| Formula | Case | Theory | Remark | D(0 K) [eV] |
|---|---|---|---|---|
| anion dissociation (TaCl(NH2)⁻ → Ta(NH2)⁻ + Cl, gas phase) | - | ωB97M-V//ωB97X-D3(BJ) | not checked against measurements; a ground state's spin is unsure | 5.73 |
| gas-phase dissociation InMe(nPr)⁻ → In(nPr) + CH3⁻ | - | ωB97M-V//ωB97X-D3(BJ) | not checked against measurements | 2.37 |
| the gas-phase dissociation tBuSH⁺ → (CH3)2CSH + CH3⁺ | parent molecule: tert-butanethiol | ωB97M-V//ωB97X-D3(BJ) | not checked against measurements | 4.32 |
| gas-phase dissociation GeMe2(OH)2⁺ → GeMe(OH)2 + CH3⁺ | - | ωB97M-V//ωB97X-D3(BJ) | not checked against measurements | 3.59 |
| H⁻ + GeH(NH3) dissociation channel of the weakly bound gas-phase adduct GeH2(NH3)⁻ | - | ωB97M-V//ωB97X-D3(BJ) | not checked against measurements | 2.60 |
| gas-phase reaction InF2(NH2)⁻ → InF2⁻ + NH2 | - | ωB97M-V//ωB97X-D3(BJ) | not checked against measurements | 1.38 |
| gas-phase dissociation RhCp(C2Me2)⁺ → Rh(C2Me2) + Cp⁺ | C2Me2: 2-butyne | ωB97M-V//ωB97X-D3(BJ) | not checked against measurements | 5.10 |
| I⁺ loss from the rearranged gas-phase LaI3⁺ ion to give LaI2 | - | ωB97M-V//ωB97X-D3(BJ) | not checked against measurements; includes a large, rough spin-orbit shift | 5.53 |
| gas-phase dissociation InF3(NCMe)⁻ (in loosely held pieces) → InF3⁻ + MeCN | NCMe: acetonitrile | ωB97M-V//ωB97X-D3(BJ) | not checked against measurements | 0.61 |
| gas-phase dissociation SnMe3(NH2)⁻ → SnMe2(NH2) + CH3⁻ | - | ωB97M-V//ωB97X-D3(BJ) | not checked against measurements; the ion is at best metastable | 2.21 |
| the gas-phase dissociation SiH2Et⁺ → SiHEt⁺ + H | - | ωB97M-V//ωB97X-D3(BJ) | not checked against measurements | 3.89 |
| gas-phase reaction Sr(OH)2⁻ → Sr(OH)⁻ + OH | - | ωB97M-V//ωB97X-D3(BJ) | not checked against measurements | 4.02 |
| the gas-phase dissociation Hacnac⁻ → CH3NHC(CH)CH3 + CH3CO⁻ | parent molecule: 4-methylamino-3-penten-2-one | ωB97M-V//ωB97X-D3(BJ) | not checked against measurements; more diffuse functions might bind the anion more; the ion is at best metastable; a dipole-bound anion wouldn't show in this basis | 3.79 |
| reaction AlH(OH2)⁺(g) → AlH⁺(g) + H2O(g) | - | ωB97M-V//ωB97X-D3(BJ) | not checked against measurements | 1.69 |
| gas-phase dissociation SiH3(OCH2CF3)⁺ (in loosely held pieces) → SiH3 + OCH2CF3⁺ (rearranged) | - | ωB97M-V//ωB97X-D3(BJ) | not checked against measurements | 2.20 |
| reaction NbO(NH2)3⁺(g) → NbO(NH2)2(g) + NH2⁺(g) | - | ωB97M-V//ωB97X-D3(BJ) | not checked against measurements | 6.32 |